Computed values

SrCaMgAsP in Cmc21, at 600 K by r2SCAN+rVV10 → 50% thermal conductivity accumulation frequency at 100 nm grain size 59 cm^-1, 90% thermal conductivity accumulation frequency at 100 nm grain size 180 cm^-1
pyrite-type PdN2 in Pa-3, at 600 K by r²SCAN → median mean free path of heat-carrying phonons 14 nm, median velocity of the phonons responsible for heat conduction 2.5 km s⁻¹, median phonon lifetime (heat-carrying modes) 4.8 ps
bismuth molybdenum oxide Bi₆MoO₁₂ in R3̄, electron carriers by r2SCAN + spin-orbit coupling → thermopower S with 1e+18 carriers/cm³ at 600 K -699 uV/K, thermopower S with 1e+19 carriers/cm³ at 600 K -502 uV/K, thermopower S with 1e+20 carriers/cm³ at 600 K -311 uV/K, thermopower S with 1e+21 carriers/cm³ at 600 K -144 uV/K
Al₅Sb₃Te₃ in Pmm2, free holes by r2SCAN + spin-orbit coupling (remark: The undoped crystal's own electrons and holes change the coefficient by 10 μV/K or more up to 10¹⁸ per cm³ at 900 K, and the second set's often at heavier doping and lower temperature too. Those values hang on the gap, and on giving electrons and holes the same relaxation time. r2SCAN usually makes a gap too narrow. HSE06 gives these bands a gap of 1.43 eV) → largest ratio of power factor to scattering time at 300 K 5.7 ×10¹⁰ W/(m K² s), largest ratio of power factor to scattering time at 600 K 11 ×10¹⁰ W/(m K² s), largest ratio of power factor to scattering time at 900 K 16 ×10¹⁰ W/(m K² s)
MoLuO₄Cl in P1̄, electron carriers by r2SCAN + spin-orbit coupling → thermopower S with 1e+18 carriers/cm³ at 600 K -675 uV/K, thermopower S with 1e+19 carriers/cm³ at 600 K -477 uV/K, thermopower S with 1e+20 carriers/cm³ at 600 K -282 uV/K, thermopower S with 1e+21 carriers/cm³ at 600 K -118 uV/K
potassium pentavanadate in P31m by r²SCAN → highest phonon frequency ω_max 1058 cm^-1, maximum longitudinal phonon frequency at the Gamma point 1056 cm^-1, phonon band centre 371 cm^-1, first-moment Debye temperature 712 K, largest gap in the phonon spectrum 115 cm^-1, zero-point vibrational energy 69.0 meV atom⁻¹
silver manganese fluoride Ag₂MnF₆ in P3̄ by r2SCAN+U → highest phonon frequency ω_max 648 cm^-1, maximum longitudinal phonon frequency at the Gamma point 618 cm^-1, phonon band centre 253 cm^-1, first-moment Debye temperature 485 K, largest gap in the phonon spectrum 123 cm^-1, zero-point vibrational energy 47.0 meV atom⁻¹
CaB2S4 in Cccm, electrons by r2SCAN + spin-orbit coupling → thermopower S with 1e+18 carriers/cm³ at 300 K -427 uV/K, thermopower S with 1e+19 carriers/cm³ at 300 K -234 uV/K, thermopower S with 1e+20 carriers/cm³ at 300 K -79 uV/K
Ag₃GeF₇ in Cm, electron carriers by HSE06 + spin-orbit coupling → largest ratio of power factor to scattering time at 300 K 3.1 ×10¹⁰ W/(m K² s), largest ratio of power factor to scattering time at 600 K 8.8 ×10¹⁰ W/(m K² s), largest ratio of power factor to scattering time at 900 K 16 ×10¹⁰ W/(m K² s)
barium magnesium selenide Ba₂MgSe₃ in Pnma, at 300 K by r2SCAN+rVV10 → 50% quantile of the κL-weighted phonon frequency distribution 39 cm^-1, 90% quantile of the κL-weighted phonon frequency distribution 95 cm^-1
barium bismuth nitride Ba₃BiN in P6₃/mmc, electron carriers by r2SCAN + spin-orbit coupling (remark: The undoped crystal's own electrons and holes change the coefficient by 10 μV/K or more up to 10¹⁸ per cm³ at 900 K, and the second set's often at heavier doping and lower temperature too. Those values hang on the gap, and on giving electrons and holes the same relaxation time. r2SCAN usually makes a gap too narrow. HSE06 gives these bands a gap of 0.99 eV) → thermopower S with 1e+18 carriers/cm³ at 300 K -447 uV/K, thermopower S with 1e+19 carriers/cm³ at 300 K -262 uV/K, thermopower S with 1e+20 carriers/cm³ at 300 K -114 uV/K, thermopower S with 1e+21 carriers/cm³ at 300 K -49 uV/K
Sr6MgRu2O12 in C2/m by r²SCAN → energy above the hull (EAH) 0.0 meV atom⁻¹, cohesive energy Ec 5.36 eV atom⁻¹, ρ_calc 5.43 g/cc
PdSrP₂O₇ in Imma by r2SCAN + spin-orbit coupling (remark: The undoped crystal's own electrons and holes change the coefficient by 10 μV/K or more up to 10¹⁹ per cm³ at 900 K, and the second set's often at heavier doping and lower temperature too. Those values hang on the gap, and on giving electrons and holes the same relaxation time. r2SCAN usually makes a gap too narrow. HSE06 gives these bands a gap of 2.55 eV) → relaxation-time-normalized electrical conductivity of the undoped crystal at 600 K 0.0034 ×10¹⁸ per Ω m s, relaxation-time-normalized electrical conductivity of the undoped crystal at 900 K 0.094 ×10¹⁸ per Ω m s
CdIn2GeN4 in I-42m by r2SCAN + spin-orbit coupling (remark: The undoped crystal's own electrons and holes change the coefficient by 10 μV/K or more up to 10¹⁹ per cm³ at 600 K and up to 10²⁰ at 900 K, and the second set's often at heavier doping and lower temperature too. Those values, of which some even have their sign reversed, hang on the gap, and on giving electrons and holes the same relaxation time. r2SCAN usually makes a gap too narrow. HSE06 gives these bands a gap of 1.16 eV) → S (undoped, 300 K) -608 uV/K, S (undoped, 600 K) -281 uV/K, S (undoped, 900 K) -181 uV/K
KMoO₆P in Fddd by r²SCAN (remark: has imaginary modes) → minimum phonon frequency (negative if imaginary) -22 cm^-1, highest phonon frequency ω_max 1202 cm^-1, maximum longitudinal phonon frequency at the Gamma point 1202 cm^-1
Mg3BiSb in P21/m by r2SCAN+rVV10 → √⟨u_a²⟩ of Sb at 298 K 0.117 angstrom, Sb rms displacement from equilibrium along b, ⟨u_b²⟩^(1/2), at 298 K 0.107 angstrom, u_rms,∥c(Sb, 298 K) 0.123 angstrom
GeAs₂Te₄ in R3̄m, 3d5/2 core orbital of tellurium by HSE → binding energy below the valence band edge 569.49 eV
strontium ruthenium hydride Sr₂RuH₆ in Fm3̄m, electron carriers by HSE06 + spin-orbit coupling → thermopower S with 1e+18 carriers/cm³ at 600 K -648 uV/K, thermopower S with 1e+19 carriers/cm³ at 600 K -450 uV/K, thermopower S with 1e+20 carriers/cm³ at 600 K -257 uV/K, thermopower S with 1e+21 carriers/cm³ at 600 K -98 uV/K
silver zinc tin telluride Ag₂ZnSnTe₄ in I4̄ by r2SCAN+rVV10 and r2SCAN → electron Fröhlich parameter αe 0.092, e⁻ polaron binding energy 1.8 meV, electron polaron effective mass 0.064 m₀, hole Fröhlich coupling constant 0.179, hole polaron binding energy 3.6 meV, average LO phonon energy 20 meV
barium manganese hafnium oxide Ba₂MnHfO₆ in Fm3̄m by r2SCAN+U → phonon contribution to the Helmholtz free energy (T = 50 K) 58 meV atom⁻¹, phonon contribution to the Helmholtz free energy (T = 100 K) 56 meV atom⁻¹, phonon contribution to the Helmholtz free energy (T = 200 K) 46 meV atom⁻¹, phonon contribution to the Helmholtz free energy (T = 298 K) 28 meV atom⁻¹, phonon contribution to the Helmholtz free energy (T = 600 K) -66 meV atom⁻¹, phonon contribution to the Helmholtz free energy (T = 1000 K) -247 meV atom⁻¹
Bi3O4Br in Pnna by r²SCAN → static dielectric constant 23.1
disilicon dinitride oxide in Cmc2₁, 2p core orbital of silicon, reference: silicon, in space group 227 by r²SCAN → binding energy below the valence band edge 100.21 eV, binding energy shift ΔEB 1.42 eV, initial-state CLS -0.53 eV, core-level shift due to final-state effects 1.95 eV
ZnGaAlF6 in P312 by r²SCAN → longitudinal piezoelectric e constant maximised over direction 0.41 C/m², longitudinal d_max 11.7 pC/N, largest shear piezoelectric strain coefficient 24.3 pC/N, magnitude of dh 0.0 pC/N, max. longitudinal piezo voltage constant g 115 mV m/N, largest squared thickness coupling factor 1.9 %
lutetium carbodiimide in R3̄c by r²SCAN → one-dimensional r.m.s. amplitude of vibration of lutetium atoms at 0 K 0.033 angstrom, one-dimensional r.m.s. amplitude of vibration of carbon atoms at 0 K 0.059 angstrom, one-dimensional r.m.s. amplitude of vibration of nitrogen atoms at 0 K 0.065 angstrom
PtAsS4 in C2/m, at 300 K by r2SCAN+rVV10 → 3rd-order/2nd-order force ratio in percent for thermal displacements with classical statistics 14, 4ph percentage of the scattering rate of heat-carrying modes 4, tunnelling contribution as a percentage of thermal conductivity 2
YMgAl intermetallic in P6̄2m by HSE06 + spin-orbit coupling → relaxation-time-normalized electrical conductivity of the undoped crystal at 300 K 77 ×10¹⁸ per Ω m s, relaxation-time-normalized electrical conductivity of the undoped crystal at 600 K 77 ×10¹⁸ per Ω m s, relaxation-time-normalized electrical conductivity of the undoped crystal at 900 K 80 ×10¹⁸ per Ω m s
L12 InPt₃ by PBEsol + spin-orbit coupling → electron-phonon resistivity at 300 K 30.0 μΩ-cm
vanadium dioxide in P1̄, at 300 K by r2SCAN+U → 50% thermal conductivity accumulation frequency at 100 nm grain size 97 cm^-1, 90% thermal conductivity accumulation frequency at 100 nm grain size 339 cm^-1
ordered Cd₀.₇₅Zn₀.₂₅O in P4̄3m, at 300 K by r²SCAN → phonon thermal conductivity 11 W/m-K, lattice thermal conductivity κ_pure of isotopically pure material 11 W/m-K, phonon thermal conductivity κph in grains of size 100 nm 6.8 W/m-K, lattice thermal diffusivity 4.6 mm²/s, heat capacity at constant volume (Cv) 2.32 MJ/(m³ K), heat-capacity-weighted relative anharmonic linewidth (% of phonon frequency) 1.2
calcium aluminum phosphide Ca₅Al₂P₆ in Pbam, electron carriers by HSE06 + spin-orbit coupling → thermopower S with 1e+18 carriers/cm³ at 900 K -597 uV/K, thermopower S with 1e+19 carriers/cm³ at 900 K -412 uV/K, thermopower S with 1e+20 carriers/cm³ at 900 K -219 uV/K, thermopower S with 1e+21 carriers/cm³ at 900 K -59 uV/K
SrBi6O4(PO4)4 in P-1, at 300 K by r²SCAN → 50% thermal conductivity accumulation frequency at 100 nm grain size 42 cm^-1, 90% thermal conductivity accumulation frequency at 100 nm grain size 260 cm^-1
sodium cerium sulfide Na₂CeS₃ in C2/m by r²SCAN → Ce–S nearest-neighbor distance 2.73 angstrom, Na–S nearest-neighbor distance 2.82 angstrom